Computed values

Compound; Space group; Case; Theory; Remark; Result
complexation equilibrium [Ba(H2O)9]²⁺ + H3SiO4⁻ ⇌ [Ba(H3SiO4)(H2O)8]⁺ + H2O in water; -; ligand, in any protonation state: silicate; r2SCAN-D4/SMD//B3LYP-D4 with no outer waters; "the same calculation in ωB97M-V/SMD missed its lab check; the method's mean absolute error on like measurements is 10.1 log units"; log10 of the stability constant at 25 °C 4.8
BN; F-43m; interstitial W, neutral, 1e20 defects/cm³; r2SCAN + T-matrix and Boltzmann transport; this method missed its lab check; "phonon thermal conductivity at 300 K with mean free paths limited to 20 nm by boundary scattering 41.9 W/mK; phonon thermal conductivity at 300 K with mean free paths limited to 100 nm by boundary scattering 74.0 W/mK; phonon thermal conductivity at 300 K with mean free paths limited to 1000 nm by boundary scattering 98.1 W/mK"
amorphous gallium-zinc oxide (2:1 Ga:Zn); -; "O atom (bonded to 2 Ga and 1 Zn; 3.35 Å from the defect) at an O vacancy holding one H (charge -1; as H on metal; the missing O was bonded to 3 Ga; nearest metals Ga at 1.6 Å, Ga at 1.7 Å, Ga at 2.2 Å, Zn at 3.3 Å and Ga at 3.5 Å)"; r2SCAN; "such values missed their lab check; a learned potential made the glass; metals trap two of the electrons"; "¹⁷O quadrupolar coupling constant C_Q 5.44 MHz; quadrupolar asymmetry parameter η_Q 0.10"
monoclinic ZrO2; P21/c; W on Zr's site, charge +1, spin 1/2, about C1 symmetry; HSE06; -; "N↑ − N↓ summed over all O atoms 0.20 electrons; N↑ − N↓ summed over all W atoms 0.76 electrons; N↑ − N↓ summed over all Zr atoms 0.04 electrons"
α-Al2O3(0001) (hydroxylated, bridging OH: 15.3 nm⁻²); -; band of the symmetric Si-C stretch of CH3 bonded to Si (one mode per cell) at the reacting site after the step O-H* + SiMe2(NMe2)2 → O-SiMe2(NMe2)* + HNMe2, 1.4 nm² cell; PBEsol; "such values missed their lab check in r2SCAN+rVV10; the product may have lower forms"; harmonic frequency ω 666 1/cm
N2H4* → NH2NH* + H* on Rh(211) at a MeCp precoverage of 1.7 nm⁻²; -; 1.78 nm² cell; harmonic transition-state theory on rev-vdW-DF2; "this method missed its lab check on clean surfaces' barriers; the layer has a lower arrangement that the search missed; any barrier to entering the layer is left out"; base-10 logarithm of the reaction probability per incident gas molecule at 300 °C, if not blocked by the layer 0.0
FeAl intermetallic; Pm-3m; in tension along [100], other stresses relaxed; RPBE; past the first instability in r2SCAN; "true stress at 7.5% elongation 10.2 GPa; true stress at 10% elongation 12.6 GPa; true stress at 12.5% elongation 14.8 GPa; true stress at 15% elongation 16.1 GPa; true stress at 16.2% elongation 15.8 GPa; true stress at 17.5% elongation 14.9 GPa"
P2O5-SiO2 glass with an atomic ratio Si:P of 8:1 (model composition Si32P4O74); -; reaction P-O + CH3OH → P-OCH3 + H-O of one molecule with one P-O bond, at one 1.59 Å bond picked for a low product, with the attacked P bonded to 4 O, and the leaving O to 2 P at an angle of 132° to the bond; r2SCAN+rVV10; "this method missed its lab check on reaction energies; the glass is a bond-switching model"; "Gibbs free energy of reaction at 25 °C with each gas at 1 bar -0.31 eV; Gibbs free energy of reaction at 400 °C with each gas at 1 bar 0.40 eV; Gibbs free energy of reaction at 900 °C with each gas at 1 bar 1.31 eV"
rhombohedral AlLaO3; -; N_O-N_O, in its lowest form at each charge; DD-r2SCAN; "rough, as the host's stress is far from linear; not checked against measurements"; "relaxation volume at charge +2, Fermi level at the top of the valence band 9.9 Å³; relaxation volume (charge state +2, electron reservoir at the CBM) 7.3 Å³"
β-PbF2(111); -; reaction Pb* + 2 F* + pyridine(g) → Pb vacancy + PbF2(py)(g) (py = pyridine) at a top Pb atom (originally bonded to 7 F), 1.35 nm² cell; HSE06-D3(BJ)//r2SCAN+rVV10; "not checked against measurements; the vacancy's form may be peculiar to r2SCAN+rVV10"; ΔE_rxn per atom removed (overall reaction) 2.27 eV
amorphous Ga-Zn oxide (Ga:Zn = 1:5); -; "Zn atom (bonded to 4 O; 3.94 Å from the defect) at an O vacancy holding one H (charge +1; as H on metal; the missing O was bonded to 1 Ga and 2 Zn; nearest metals Ga at 1.7 Å, Zn at 1.9 Å, Zn at 2.1 Å, Ga at 3.2 Å and Zn at 3.2 Å)"; r2SCAN; "such values missed their lab check; a learned potential made the glass"; "⁶⁷Zn C_Q 26.7 MHz; quadrupolar asymmetry parameter η_Q 0.65"
C diffusion along the Σ11 (332)[1-10] symmetric tilt grain boundary in fcc Cu; -; -; r2SCAN; this method missed its lab check; "E_m of interstitial C along [1-10] 0.74 eV; E_m of interstitial C along [11-3] 1.72 eV"
gaseous BMe3(AsH3); -; name: (arsine)trimethylboron; G0W0@ωB97X-D3(BJ)//ωB97X-D3(BJ); not checked against measurements; "ionisation energy of occupied level 8, counted from the highest, degenerate levels grouped 20.6 eV; ionisation energy of occupied level 9, counted from the highest, degenerate levels grouped 21.9 eV; ionisation energy of occupied level 10, counted from the highest, degenerate levels grouped 23.2 eV"
interstitial H near the interface of GeO2 on Ge(110); -; 4.8 Å into the amorphous GeO2 from interface 2, bonded to 1 O at charge +1, bonded to 1 O at charge -1; HSE06; "one site in one model; the H stays a proton, with its electrons on the stack's own atoms"; "net magnetic moment (spin only) in charge state 0 1 μB; shortest bond length of the H atom, to O, charge state 0 0.966 Å; IAO atomic charge of H for the defect in charge state 0 0.42 e; peak single-atom spin from Hirshfeld population analysis, on Ge, in the 0 charge state 0.51 μB"
HCO* on Ir(111) at an acac precoverage of 1.9 nm⁻²; -; 1.61 nm² cell, acac: acetylacetonate; rev-vdW-DF2; -; "closest C(ads)–Ir(surf) contact 1.94 Å; closest O(ads)–Ir(surf) contact 2.18 Å; adsorbate C–H bond length 1.11 Å; adsorbate C–O bond length 1.27 Å"
reaction TiCpCl3* + SiI3* → TiCpCl2* + SiClI3* on Si-terminated C49-TiSi2(021) (axes a < c < b); -; -; harmonic transition-state theory on RPBE//rev-vdW-DF2; "an adsorbed state has a lower form, perhaps behind a barrier; the surface itself rearranges; an adsorbate has partly split; only an estimate, as no saddle converged; further bonds break past the saddle"; "log10 of the forward rate constant in s⁻¹ at 200 °C, per site at unit coverages 4.0; log10 of the forward rate constant in s⁻¹ at 300 °C, per site at unit coverages 5.4; log10 of the forward rate constant in s⁻¹ at 400 °C, per site at unit coverages 6.4"
amorphous indium gallium zinc oxide with an atomic ratio of In:Ga:Zn = 3:1:1; -; "Zn atom (bonded to 4 O; 2.29 Å from the defect) at an O vacancy holding one H (charge +1; as H on metal; the missing O was bonded to 2 In and 2 Zn; nearest metals Zn at 1.5 Å, In at 2.2 Å, In at 2.3 Å, Zn at 2.3 Å and Zn at 3.4 Å)"; HSE06 on r2SCAN geometries; "such values missed their lab check; a learned potential made the glass"; ⁶⁷Zn C_Q 24.3 MHz
amorphous indium-zinc oxide (1:2 In:Zn); -; "O atom (bonded to 2 In and 2 Zn; 3.60 Å from the defect) at interstitial H (charge +1; as a hydroxyl; nearest metals Zn at 2.3 Å, Zn at 2.4 Å, In at 2.5 Å, Zn at 2.5 Å and Zn at 2.6 Å)"; r2SCAN; "such values missed their lab check; a learned potential made the glass"; "¹⁷O quadrupolar coupling constant C_Q 2.50 MHz; quadrupolar asymmetry parameter η_Q 0.85"
gas-phase reaction [AlMe2(OMe)]2 → 2 AlMe2(OMe); -; -; a collision-limit estimate on r2SCAN-D4//PBE0-D3(BJ); not checked against measurements; "maximum possible log10 k∞ at 200 °C, k∞ in s⁻¹ -6.2; maximum possible log10 k∞ at 300 °C, k∞ in s⁻¹ -1.5; maximum possible log10 k∞ at 400 °C, k∞ in s⁻¹ 1.7"
NbAl3; I4/mmm; interstitial N, most stable site, N next to 5 Al and 1 Nb, N taken from NH3 with release of H2; RPBE on rescaled r2SCAN geometries; not checked against measurements; "solution energy E_sol excluding zero-point energy 1.93 eV; ZPE-corrected solution energy (ZPE from r2SCAN) 1.52 eV"
amorphous indium gallium zinc oxide with an atomic ratio of In:Ga:Zn = 1:1:4; -; "Zn atom (bonded to 5 O; 3.73 Å from the defect) at an O vacancy with one H 2.1 Å away (charge -1; as H on metal; the missing O was bonded to 1 Ga and 2 Zn; the metals nearest to the vacant site are Ga at 1.5 Å, Zn at 1.6 Å, Zn at 1.9 Å, Ga at 3.3 Å and Zn at 3.4 Å)"; r2SCAN; "such values missed their lab check; a learned potential made the glass; it may ionize in a larger cell; metals trap two of the electrons, and in HSE06 such forms are almost never as stable as charge +1"; "⁶⁷Zn C_Q 17.2 MHz; quadrupolar asymmetry parameter η_Q 0.65"
HfZrO4; Pc; F on O's site next to W on Hf's site, polar orthorhombic phase, Hf and Zr in alternate (001) planes, charge 0, spin 3/2, on the O site with 2 Hf and 1 Zr at a mean 2.11 Å, about C1 symmetry, nucleus: W with 5 O at 2.04 to 2.16 Å and 1 F at 2.20 Å, part of the defect and with the most spin; PBEsol on HSE06 geometries; -; net spin within the atom's Voronoi cell 1.997 electrons
gaseous (CF3)2CHOH; -; name: hexafluoroisopropanol; G0W0@ωB97X-D3(BJ)//ωB97X-D3(BJ); not checked against measurements; "ionisation energy of occupied level 12, counted from the highest, degenerate levels grouped 20.2 eV; ionisation energy of occupied level 13, counted from the highest, degenerate levels grouped 20.4 eV; ionisation energy of occupied level 14, counted from the highest, degenerate levels grouped 20.9 eV; ionisation energy of occupied level 15, counted from the highest, degenerate levels grouped 21.2 eV; ionisation energy of occupied level 16, counted from the highest, degenerate levels grouped 23.1 eV; ionisation energy of occupied level 17, counted from the highest, degenerate levels grouped 24.4 eV"
amorphous indium-zinc oxide (1:1 In:Zn); -; "In atom (bonded to 4 O; to 5 O without the defect; 2.54 Å from the defect) at an O vacancy (charge +2; the missing O was bonded to 1 In and 2 Zn; nearest metals Zn at 2.1 Å, Zn at 2.1 Å, In at 2.5 Å, In at 3.4 Å and Zn at 3.5 Å)"; r2SCAN; "not checked against measurements; a learned potential made the glass; without the cell's charged background, about 0.2 eV higher per unit of positive charge; with the core hole its sign may differ"; "In 1s XPS binding energy shift (initial-state approximation) referenced to the mean of all In sites in the defect-free film -0.04 eV; ΔE_B(In 1s, initial state) with respect to the same site in the defect-free cell 0.11 eV"